First-principles data

1. a-Si<sub>3</sub>N<sub>4</sub> surface at coverages of 4.3 nm⁻² for F and 4.3 nm⁻² for NH, reaction aniline → NHPh* + H* (by N-H scission, opening one of the surface's Si-N bonds), 1.16 nm² supercell: rev-vdW-DF2//r2SCAN+rVV10 (remark: r2SCAN+rVV10 missed its lab check on barriers; its edge-sharing tetrahedra may be unusually reactive; one patch of a glass that a learned potential made; the slab has a lower form) reaction barrier from the adsorbed state 1.06 eV, apparent activation energy relative to the separated reactants 0.22 eV
2. α-cristobalite SiO2(101) with 4.9 single silanols per nm², reaction O-SiMe2(NMe2)* + H2O → O-SiMe(NMe2)(OH)* + CH4 (co-reactant's ligand exchange; following O-H* + SiMe2(NMe2)2 → O-SiMe2(NMe2)* + HNMe2; the grafted Si is bonded to one O of the surface), 1.63 nm² cell: rev-vdW-DF2//r2SCAN+rVV10 (remark: r2SCAN+rVV10 missed its lab check on barriers; a higher saddle may lie on the way) energy barrier measured from the adsorbed state 2.28 eV, TS energy vs. separated reactants 1.59 eV, reverse barrier from the adsorbed products 2.73 eV
3. dimerized Ge(100)-(2×1), θ(H) = 1 ML, one H on every dimer atom, reaction Ge-H* + AlMe3 → Ge-AlMe2* + CH4 (ligand exchange on a hydrogen-ended surface), 1.28 nm² surface cell: rev-vdW-DF2//r2SCAN+rVV10 (remark: not checked against measurements) energy barrier measured from the adsorbed state 0.74 eV, TS energy vs. separated reactants 0.22 eV, reverse barrier from the adsorbed products 1.36 eV, overall activation energy, largest rise from any state to a later one, with desorption included 0.74 eV
4. borophosphosilicate glass with three B and two P to 14 Si (modelled as Si28B6P4O75), reaction Si-O + H2O → Si-OH + H-O of one molecule with one Si-O bond, mean over 3 typical bonds: r2SCAN on r2SCAN+rVV10 geometries (remark: barely checked against measurements; the glass is a bond-switching model; probably about 0.2 eV too low, to judge by coupled cluster on molecules; at some sites a higher saddle may lie on the way; at some sites it includes the molecule's move from another atom, where it may react more easily) transition-state energy above the molecule's lowest state beside the bond 1.81 eV
5. amorphous WO<sub>3</sub> with an OH density of 4.1 nm⁻², as a model of native W oxide, reaction SiMe3(NMe2) → SiMe3* + NMe2* (SiMe3(NMe2) = (dimethylamino)trimethylsilane), 1.46 nm² supercell: optB88-vdW//r2SCAN+rVV10 (remark: r2SCAN+rVV10 missed its lab check on barriers; one patch of a glass that a learned potential made) reaction barrier from the adsorbed state 0.92 eV, apparent activation energy relative to the separated reactants -0.09 eV
6. Si<sub>0.5</sub>Ge<sub>0.5</sub>(100)-(2×1) surface, each dimer atom capped by one F, etch step F2(g) → F (on a further Ge) + F (on a further Si), with the surface's Si-Ge and Ge-F parted (the first reaction of F2 near the Si-Si back bond of (*Si)SiF3; once the site has reacted with 2 F2), bonded neighbors of one Si in the initial state: Si (2.34 Å), Si (2.36 Å), Si (2.38 Å), Ge (2.40 Å), lateral cell area 1.22 nm²: r2SCAN+rVV10 (remark: this method missed its lab check on barriers; another bond may react more easily; one random arrangement of the alloy; the saddle may be that of another motion) energy barrier from the adsorbed state 0.05 eV, E<sub>TS</sub> relative to the separated reactants -0.18 eV, reverse barrier 5.93 eV, maximum energy climb along the reaction path, from any state to a later one 0.05 eV
7. hydroxylated rutile SnO2(110), with 4.7 terminal OH and 4.7 bridging OH per nm², reaction O-H* + MoO2Cl2 → O-MoO2Cl* + HCl (first ligand exchange), 1.29 nm² cell: RPBE//r2SCAN+rVV10 (remark: r2SCAN+rVV10 missed its lab check on barriers; sensitive to the slab's thickness) energy barrier measured from the adsorbed state 0.57 eV, TS energy vs. separated reactants 1.00 eV, reverse barrier from the adsorbed products 0.23 eV, overall activation energy, largest rise from any state to a later one, with desorption included 1.00 eV
8. clean GaN(0001) with N adatoms, strained by +1.5% in its plane, reaction 2 N (adatoms) → N2(g) (desorption of a group V dimer) at two adatoms in neighbouring hollows (bare N and bare N), not counting the cost of moving one adatom there from the 2×2 pattern, 1.08 nm² cell: r2SCAN+rVV10 (remark: not checked against measurements; a spin crossing wasn't calculated; its electronic state is in doubt) E<sub>act</sub> 2.93 eV
9. monoclinic ZrO<sub>2</sub>(-111) with a bridging hydroxyl coverage of 4.5 OH/nm², reaction O-HfCl3* + H2O → O-HfCl2(OH)* + HCl (co-reactant's ligand exchange; following O-H* + HfCl4 → O-HfCl3* + HCl; the grafted Hf is bonded to two O and one OH of the surface), 1.33 nm² surface cell: RPBE//r2SCAN+rVV10 (remark: r2SCAN+rVV10 missed its lab check on barriers; a higher saddle may lie on the way; a lower path may exist; the barrier may be largely the molecule's release from another site; the products lie above the transition state; the saddle covers only part of the step) energy barrier measured from the adsorbed state 0.93 eV, TS energy vs. separated reactants 0.22 eV, overall activation energy, largest rise from any state to a later one, with desorption included 1.13 eV
10. hydroxylated wurtzite ZnO(0001), OH_br density = 5.6 nm⁻² (br = bridging), reaction O-H* + O-Sn(NMe2)3* → (O)2Sn(NMe2)2* + HNMe2 (later ligand exchange; following O-H* + Sn(NMe2)4 → O-Sn(NMe2)3* + HNMe2; the grafted Sn is bonded to one O and one OH of the surface), 1.08 nm² surface cell: r2SCAN+rVV10 (remark: this method missed its lab check on barriers; the polar slab has an unscreened field) E<sub>act</sub> 0.57 eV, reverse barrier from the adsorbed products 0.84 eV, overall activation energy, largest rise from any state to a later one, with desorption included 0.94 eV
11. F-terminated m-HfO<sub>2</sub>(-111) (18.3 F nm⁻²), ligand transfer F* + Zn(CH3)2 → CH3* + ZnF(CH3), which hands CH3 to a top Hf atom (originally bonded to 5 F and 3 O), 1.31 nm² surface cell: rev-vdW-DF2//r2SCAN+rVV10 (remark: r2SCAN+rVV10 missed its lab check on barriers; a lower path may exist; the starting site has a lower form; the surface is metastable, as it has a lower form) energy barrier from the adsorbed state 0.87 eV, E<sub>TS</sub> relative to the separated reactants 0.57 eV, reverse barrier from the adsorbed products 0.89 eV, overall energy barrier, desorption included (largest energy rise from any state to any later state) 1.52 eV
12. H-covered diamond(111), reaction H(g) + H* → H2(g) (abstraction by a radical) at a surface C atom, 0.88 nm² surface cell: HSE06-D3(BJ)//r2SCAN+rVV10 with a ωB97M-V cluster correction (remark: r2SCAN+rVV10 missed its lab check on barriers) energy barrier measured from the adsorbed state 0.19 eV, TS energy vs. separated reactants 0.28 eV, reverse barrier from the adsorbed products 0.40 eV, overall activation energy, largest rise from any state to a later one, with desorption included 0.28 eV